Computed values

formula; space group; theory; calculated VBM–CBM gap [eV]; observed
MnCoB3; Cmcm; r2SCAN; 0.00; -
Lu₈Y₇CrO₂₄; P-3m1; r2SCAN0; 5.58; -
witherite (barium carbonate); -; r2SCAN; 4.97; -
Ca₃VN₃; Cmcm; TASK; 1.51; -
HfZr₂O; C2/c; LDA; 0.00; -
La₄GeSe₃; I4/mmm; r2SCAN; 0.00; -
Sr₇V₄Te₁₂O₄₁; P-1; HSE06; 3.99; -
SrMg3Cd8Zn4Te16; I-4; HSEsol; 1.98; -
orthorhombic bismuth orthovanadate; -; DD-r2SCANH with spin-orbit coupling; 3.91; -
Ba₈Ge₇O₂₀(CO₄); P1; HSE06; 5.00; -
brookite titania; -; HSE06; 3.87; band gap 3.2 eV (brookite)
Sb4Te2Se; R-3m; HSE06; 0.00; -